Calculated properties

DFT (r2SCAN) run on CsSb2O4(PO4) [C2/m] finished: bulk modulus = 84 GPa